PET-OMAD-S (machine-learned potential) predicts that In2GaAlSb4 (space group Pm) (+1.6% biaxial strain in the (100) plane) has an energy difference ΔE with respect to the unstrained lattice of 2.909 meV atom⁻¹ and an average in-plane stress (tensile positive) of 0.902 GPa.

PBEsol predicts that rhombohedral ordered In$_{1.5}$Ga$_{0.5}$O$_{3}$ (space group R3) ((10-10) in-plane biaxial strain of -0.8%) has an energy difference ΔE with respect to the unstrained lattice of 1.389 meV atom⁻¹ and an average in-plane stress (tensile positive) of -2.070 GPa.

PBEsol predicts that wurtzite InSb ((0001) in-plane biaxial strain of -0.5%) has an energy difference ΔE with respect to the unstrained lattice of 0.506 meV atom⁻¹ and an average in-plane stress (tensile positive) of -0.470 GPa.

rigid-ion Morse (force field) gives Si2GeO6 (space group C222) (+2% uniaxial strain along [100]) an energy difference ΔE with respect to the unstrained lattice of 2.194 meV atom⁻¹ and a uniaxial tensile stress (negative in compression) of 2.381 GPa.

PBE gives rhombohedral scandium aluminum gallium nitride ScAlGa$_{2}$N$_{4}$ (space group R3m) ((0001) in-plane biaxial strain of +0.8%) an energy difference ΔE with respect to the unstrained lattice of 1.959 meV atom⁻¹ and an average in-plane stress (tensile positive) of 4.116 GPa.

PET-OMat-S (machine-learned potential) gives KNbO3 (space group P4mm) (-2.4% biaxial strain in the (001) plane, other dimensions held) an energy difference ΔE with respect to the unstrained lattice of 20.58 meV atom⁻¹ and an average in-plane stress (tensile positive) of -10.54 GPa.

MACE-MPA-0 (machine-learned potential) gives TiSiO4 (space group I41md) (-1.5% biaxial strain in the (100) plane) an energy difference ΔE with respect to the unstrained lattice of 8.802 meV atom⁻¹ and an average in-plane stress (tensile positive) of -10.41 GPa.

PBEsol gives Na2MgZnAs2 (space group P-4m2) (+2% biaxial strain in the (001) plane) an energy difference ΔE with respect to the unstrained lattice of 3.700 meV atom⁻¹ and an average in-plane stress (tensile positive) of 1.575 GPa.